First-principles data

Q: What does a dielectric-dependent hybrid with spin–orbit coupling give for the β-In0.25Ga1.75O3/β-Al1.25Ga0.75O3 interface (substrate: β-Ga2O3(010)) (remark: this method failed a lab check: barrier for holes)?
A: The band offset VBM(β-In0.25Ga1.75O3) − VBM(β-Al1.25Ga0.75O3) is 0.0318 eV.

Q: What does r²SCAN+rVV10 with HSE06 band edges give for a bilayer with Mo0.25W0.75Te2 on top of GaSe (remark: this method failed a lab check: barrier for holes)?
A: The band offset VBM(GaSe) − VBM(Mo0.25W0.75Te2) is -1.48 eV.

Task: estimate the r²SCAN+rVV10 result for Ir(111) on a SrMoO4(112) (scheelite type) substrate.
Answer: separation between the metal and substrate slabs 1.92 angstrom

Task: estimate the r²SCAN+rVV10 with HSE06 band edges result for P213 RuSi(100) on F-43m InSb(100), fit 2.
Answer: band offset VBM(RuSi) − VBM(InSb) -0.0835 eV and band offset CBM(RuSi) − CBM(InSb) 0.524 eV

Task: estimate the r²SCAN+rVV10 result for tetragonal BaTiO3(100) covered by BaH2(100).
Answer: interfacial work of separation 1.91 J m-2, shortest interfacial contact distance 1.84 angstrom and dipole-induced potential shift at the interface -0.333 eV

Task: estimate the r²SCAN+rVV10 result for ErNiSb(110) covered by Y3Al5O12(110).
Answer: interfacial work of separation 1.89 J m-2, shortest interfacial contact distance 1.97 angstrom and dipole-induced potential shift at the interface -0.182 eV

Task: estimate the r²SCAN+rVV10 result for Bi2Te3(0001) covered by NiGe(101) (remark: this method failed a lab check: work of separation).
Answer: interfacial work of separation 0.940 J m-2

Q: What does DD-RSH-CAM with spin-orbit coupling give for ZnC4O4·2H2O (C2/c)?
A: The computed energy band gap is 7.56 eV.

Q: What does r²SCAN+rVV10 give for RbLaS2(0001) covered by Pt(111)?
A: The shortest interfacial contact distance is 3.29 angstrom and the dipole-induced potential shift at the interface is 3.32 eV.

Q: What does a dielectric-dependent hybrid with spin–orbit coupling give for the SrZrO3/LaScO3 interface (substrate: LaScO3(001)) (remark: this method failed a lab check: barrier for electrons)?
A: The band offset CBM(LaScO3) − CBM(SrZrO3) is 0.803 eV.

Q: What does r²SCAN+rVV10 with HSE06 band edges give for a PrHg(110)/La2O2Te(103) Schottky contact (remark: this method failed a lab check: a barrier's change between two metals on one substrate; 4f levels left out)?
A: The n-type SBH is 0.799 eV and the p-type SBH is 1.82 eV.

Task: estimate the r²SCAN+rVV10 with HSE06 band edges result for a WSe2(0001)/BaS3(100) heterostructure.
Answer: band offset VBM(WSe2) − VBM(BaS3) 0.704 eV and band offset CBM(WSe2) − CBM(BaS3) -0.332 eV

Task: estimate the r²SCAN+rVV10 result for Al(001) on Mg-ended KMgF3(001) (cubic perovskite structure).
Answer: separation between the metal and substrate slabs 2.37 angstrom

Task: estimate the r²SCAN+rVV10 result for Pmn21 Cu2ZnSiS4(010) on P-3m1 La2O3(01-11).
Answer: interfacial work of separation 0.611 J m-2, shortest interfacial contact distance 1.89 angstrom and dipole-induced potential shift at the interface 1.13 eV

Task: estimate the DFT (r2SCAN) result for HfSi2 on top of InAs(110).
Answer: interfacial energy 0.335 J m-2

Task: estimate the r²SCAN+rVV10 result for Cu2CdSiS4(110) covered by IrO2(110).
Answer: shortest interfacial contact distance 1.93 angstrom and dipole-induced potential shift at the interface 1.36 eV

Q: What does r²SCAN+rVV10 give for YRh2(111) covered by LuRh2(111)?
A: The interfacial work of separation is 4.74 J m-2, the shortest interfacial contact distance is 2.64 angstrom and the Φ(LuRh2) − Φ(YRh2) is 1.58 eV.

Q: What does r²SCAN+rVV10 give for Bi2OS2(001) covered by CuScS2(11-20)?
A: The interfacial work of separation is 0.562 J m-2, the shortest interfacial contact distance is 2.69 angstrom and the dipole-induced potential shift at the interface is 0.105 eV.

Task: estimate the DFT (r2SCAN) result for Mn4Fe3Al (Immm).
Answer: mass density 6.75 g/cm3, energy relative to competing phases 42 meV per atom, cohesive energy 3.87 eV atom⁻¹ and DOS at the Fermi level 0.53 per eV per atom

Q: What does r²SCAN+rVV10 with HSE06 band edges give for a Xe(110)/LaCuOSe(100) heterostructure?
A: The band offset VBM(Xe) − VBM(LaCuOSe) is -3.88 eV and the band offset CBM(Xe) − CBM(LaCuOSe) is 0.461 eV.

Q: What does r²SCAN+rVV10 with HSE06 band edges give for a Mg(0001)/InP(111)A Schottky contact, lattice match 2 (remark: this method failed a lab check: a barrier's change between two metals on one substrate)?
A: The n-type SBH is 0.297 eV and the p-type SBH is 1.08 eV.

Q: What does r²SCAN+rVV10 give for Ba2OTe(001) covered by Ti5Si3(10-10)?
A: The shortest interfacial contact distance is 2.85 angstrom and the dipole-induced potential shift at the interface is 1.72 eV.

Task: estimate the r²SCAN+rVV10 with HSE06 band edges result for a rhombohedral LaAlO3(10-14)/Cu3VS4(110) heterostructure.
Answer: band offset VBM(LaAlO3) − VBM(Cu3VS4) -1.94 eV and band offset CBM(LaAlO3) − CBM(Cu3VS4) 1.30 eV

Q: What does r²SCAN+rVV10 with HSE06 band edges give for a TaC(100)/Ca3BiN(100) Schottky contact (remark: this method failed a lab check: a barrier's change between two metals on one substrate)?
A: The n-type SBH is 0.629 eV.